Computed values

Within rev-vdW-DF2//r2SCAN+rVV10, the etch step (*N)2SiF2 + HF(g) + MeOH(g) → (*N)SiF3 + *NH + CH3OH(g) (HF breaking the Si-N back bond, with MeOH as the proton's relay; once the site has reacted with 1 HF; the site also has a dative bond to *NH2) on β-Si3N4(0001) surface with 6.0 NH2 groups and 6.0 NH groups per nm² (1.50 nm² surface cell) (remark: not checked against measurements; a lower adsorbed state, with the proton already passed, may exist) is found to have a co-adsorption energy of both molecules before reaction (negative if bound) of -1.27 eV.

The reaction Si-O + HCl → Si-Cl + H-O of one molecule with one Si-O bond in amorphous fluorinated silicon oxide (SiOF) with 7 at.% fluorine (simulation cell Si36F8O68) (for one 1.62 Å Si–O bond chosen for its low-energy transition state, attacked Si coordinated by 4 O, leaving O by 2 Si, Si–O–Si angle 131°) was studied in PBE0-D3(BJ) on r2SCAN+rVV10 geometries (remark: barely checked against measurements; the glass is a bond-switching model; probably about 0.2 eV too low, to judge by coupled cluster on molecules; leaves out any barrier to the bond's final parting; a higher saddle may lie on the way), where its transition-state energy (relative to the free gas and the empty glass) equals 0.90 eV and its activation barrier (from the molecule's lowest state beside the bond) equals 1.20 eV.

Within B2GP-PLYP-D3(BJ)//ωB97X-D3(BJ), the loss of CF from C2F3 to give CF2 in the gas phase (parent molecule: trifluorovinyl radical) (remark: not checked against measurements) is found to have a bond dissociation energy at 0 K of 2.80 eV.

Hafnium-site arsenic in monoclinic HfO2 (spin magnetic moments of 0 and 1 μB in charge states +1 and 0, respectively) was studied in HISS (remark: one charge is never the lowest (negative U); such values missed their lab check), where its vertical emission energy if radiative (electron capture at charge +1) equals 0.63 eV and its vertical photoionization energy (electron release from charge 0) equals 5.52 eV.

A Si atom (bonded to 1 O at 1.64 Å and 3 C at 1.88 to 1.90 Å; 4.1 Å from the defect's centre; 0.7 Å into the 4H-SiC from the interface at the Si face (0001) of 4H-SiC) at interstitial H (charge +1; 4.5 Å into the 4H-SiC from the interface at the Si face (0001) of 4H-SiC) in a stack of SiO2/4H-SiC (polar faces) was studied in r2SCAN ΔSCF on HSE06 geometries (remark: atoms' shifts narrowly missed their lab check; one small model of the interface; the frozen core made Si's shifts 12% too large in test molecules), where its core-level Si 2p binding-energy shift (relative to the mean line inside the 4H-SiC without the defect) equals 0.90 eV.

Within r2SCAN-D4/SMD//B3LYP-D4 with no outer waters, the aqueous conversion of [MoO2(C3H3O4)(OH)(H2O)] (distorted octahedral, singlet, ligand bound by 2 carboxyl O, protonated at carboxyl O) to [MoO2(C3H3O4)(OH)(H2O)] (octahedral, singlet, ligand bound by 2 carboxyl O, protonated at carboxyl O) (ligand, in any protonation state: malonate) (remark: not checked against measurements) is found to have a standard Gibbs energy change at 25 °C of -1.5 kJ/mol.

[MoO(OH)5]²⁻(aq) (distorted octahedron, spin multiplicity 2) was studied in ωB97M-V/SMD//B3LYP-D4 with no outer waters, where its HOMO energy equals -7.834 eV, its LUMO energy (may be a diffuse state) equals 0.939 eV, its continuum solvation energy equals -931.7 kJ/mol and its dipole moment (about the center of mass) equals 4.07 D.

Within r2SCAN+rVV10, the reaction O-H* + Sn(iPr)(NMe2)3 → O-Sn(iPr)(NMe2)2* + HNMe2 (first ligand exchange) on hydroxylated wz-ZnO(0001) with 5.6 bridging OH per nm² (1.08 nm² surface cell) (remark: this method missed its lab check on barriers; the polar slab has an unscreened field) is found to have an activation barrier (from the adsorbed state) of 0.22 eV, a transition-state energy (relative to the separated reactants) of -2.02 eV, a reverse barrier (from the adsorbed products) of 0.43 eV and an overall barrier (largest rise from any state to a later one, desorption included) of 0.75 eV.

Within transition-state theory on RPBE with r2SCAN+rVV10's prefactor, a lone H ad-atom on Al(111) (remark: the same calculation in r2SCAN+rVV10 missed its lab check on barriers; only a scale, as the barrier is under 3 kT) is found to have a rate per path of hopping in the easiest direction (400 °C) of 1.7e+12 s⁻¹.

Within transition-state theory with Eckart tunneling on PBE0-D3(BJ)//ωB97X-D3(BJ), the homogeneous gas reaction RhH(CO)4 + CH3 → Rh(CO)4 + CH4 (abstraction route) (remark: not checked against measurements; overstated, as the saddle lies below the reactants) is found to have a log10 of the rate constant in cm³ molecule⁻¹ s⁻¹ (100 °C, high-pressure limit) of -11.7, a log10 of the rate constant in cm³ molecule⁻¹ s⁻¹ (200 °C, high-pressure limit) of -11.8, a log10 of the rate constant in cm³ molecule⁻¹ s⁻¹ (300 °C, high-pressure limit) of -11.9 and a log10 of the rate constant in cm³ molecule⁻¹ s⁻¹ (400 °C, high-pressure limit) of -11.9.

Within r2SCAN+rVV10, La,Ta-codoped polar orthorhombic ZrO2 (Pca2₁) with 3.12% La and 3.12% Ta on the cation sites (fully relaxed, one Zr30LaTaO64 SQS, uniform switching through the tetragonal P4_2/nmc structure) is found to have a mean travel of the anions relative to the cations of 0.570 Å and an effective charge of an anion over its travel of -1.97 e.

The band of the bend of SiH bonded to three C (8 modes per cell) at the reacting site before the step Si-H* + SiMe3(NMe2) → Si-SiMe3* + HNMe2 on 4H-SiC(0001) surface with each topmost Si atom terminated by one H (cell area 1.0 nm²) was studied in rev-vdW-DF2, where its harmonic wavenumber (intensity-weighted mean) equals 757 cm-1.